Task: estimate the LDA result for Mg3ZnO4 (P2/m) (remark: doubtful: it includes the strain energy of another functional's geometry).
Answer: ΔEf -2.52 eV/atom